Simulation summary

monoclinic Na2ScCrO4 (space group P2/m) by SCAN+rVV10 => formation energy per atom -2.79 eV atom⁻¹
Cr2Pt9Cu (space group I4/mmm), I4/mmm order with 67% unlike pairs by MACE-MPA-0 (machine-learned potential) => formation energy per atom -0.21 eV atom⁻¹
cubic CaAlF6 (space group Fm-3m) by PET-MAD-S 1.6 (machine-learned potential) (remark: without LO-TO splitting) => highest-frequency Γ mode without LO–TO splitting 604 cm⁻¹
orthorhombic MnFeNi2 (space group Pmmm), uniaxial strain ∥ [001]: +3%, transverse dimensions constant by PBEsol (remark: not the ground state) => average nearest-neighbor distance 2.448 Å, shortest Ni nearest-neighbour distance 2.448 Å, maximum distance from Ni to its first-shell neighbors 2.537 Å